First-principles data

With r2SCAN, we obtain for VMnGa [I4mm] a volume of 12.5 Å³/atom. With r2SCAN, we obtain for PtAlGe [F-43m] a volume of 17.4 Å³/atom. Calculations on monoclinic VCrNi10 [C2/m, #12] with N12 yield a net moment of 0.15 μB/atom. With sX-LDA, we obtain for trigonal HfZrPtSe6 [P3m1, #156] (-0.5% equibiaxial strain in (0001)) an energy relative to the unstrained cell of 0.652 meV/atom and a mean in-plane stress, positive in tension of -0.865 GPa. With PBEsol, we obtain for orthorhombic CoGaS [Pmn2_1, #31] a density of states within about 0.2 eV of the Fermi level of 0.380 states/eV per atom, a shear modulus (Hill average) of 71.27 GPa, a Young's modulus (Hill average) of 180.2 GPa, a Poisson's ratio (Hill average) of 0.265, a longitudinal speed of sound in a polycrystal of 5.881 km/s and a transverse speed of sound in a polycrystal of 3.328 km/s. With PBEsol, we obtain for CsInS2 [C2/c] (remark: without LO-TO splitting) a top optical phonon of 337 cm-1. Calculations on monoclinic BaP3 [C2/m, #12] with HSE06 yield a calculated smallest direct gap of 1.333 eV. With PET-MAD-S 1.6 (machine-learned potential), we obtain for RbLi2F3 [I4/mmm] a bulk modulus of 51 GPa. With PET-MAD-S 1.6+D3(BJ) (machine-learned potential), we obtain for tetragonal Au2BrI [P-42_1m, #113] (-0.5% axial strain in the [110] direction) (remark: without LO-TO splitting) a top optical phonon of 229 cm-1. Calculations on orthorhombic Ge3C [Imm2, #44] with r2SCAN+SOC yield a density of states within about 0.2 eV of the Fermi level of 0.189 states/eV per atom. With rSCAN, we obtain for orthorhombic Bi2Se2Te [Immm, #71] (remark: doubtful: it includes the strain energy of another functional's geometry) an energy of formation of -0.29 eV/atom. Experimentally, Bi2Se2Te (R-3m) has a formation enthalpy of -128 kJ/mol. With r2SCAN, we obtain for trigonal Cd4Zn4S5Se3 [P3m1, #156] (remark: doubtful) a lattice thermal conductivity along the c axis at 300 K of 2.948 W/(m K). Calculations on Ir4Sb4Se3S [R3] with PBEsol yield a calculated smallest direct gap of 1.381 eV. Calculations on tetragonal AuNi2Si [I4/mcm, #140] with PBEsol yield an energy of formation of -0.28 eV/atom. With r2SCAN+D3(BJ), we obtain for rhombohedral InHBrI [R3m, #160] (remark: doubtful: it relaxed to a cell whose proportions differ from the given one's by over 8%) a calculated band gap of 0.08 eV. With r2SCAN, we obtain for trigonal In5GaN6 [P3m1, #156] a lowest optical phonon at the zone centre (negative if imaginary) of 49.01 cm⁻¹, a mean lattice thermal conductivity at 300 K of 50.19 W/(m K), a lattice thermal conductivity across the c axis at 300 K of 56.61 W/(m K) and a mean lattice thermal conductivity at 300 K with a single isotope of each element of 50.89 W/(m K). With PBEsol, we obtain for trigonal SrAl2Ge2O8 [P-3, #147] (remark: doubtful) a hole mass (harmonic mean over directions) of 5.682 m_e. Calculations on monoclinic K3In2GaO6 [C2/m, #12] with SevenNet-l3i5 (machine-learned potential) yield a volume of 14.3 Å³/atom. Calculations on orthorhombic FeB [Cmcm, #63] with r2SCAN (remark: without LO-TO splitting) yield a top optical phonon of 817 cm-1. Calculations on orthorhombic CaMgSe2 [Cmcm, #63] with HSE06 yield a density of 3.617 g/cm³, a mean distance to the nearest neighbour of 2.647 Å, a lattice constant a of 4.260 Å, a lattice constant b of 16.58 Å, a lattice constant c of 5.780 Å and a mean distance from the Se site to its first shell of neighbours of 2.849 Å. With SevenNet-l3i5 (machine-learned potential), we obtain for trigonal BaIrSiO6 [P312, #149] (-2% axial strain in the [11-20] direction) a volume of 14.1 Å³/atom. Calculations on FeSi-type RuSi (+1.5% axial strain in the [001] direction) with rVV10 yield a lowest optical phonon at the zone centre (negative if imaginary) of 154.5 cm⁻¹. Calculations on LaInSiSn [Pmmm] with PBEsol yield a lowest optical phonon at the zone centre (negative if imaginary) of -44.85 cm⁻¹. With DD-r2SCANH, we obtain for orthorhombic CuGaC4P2N2 [Cmm2, #35] a calculated band gap of 5.50 eV.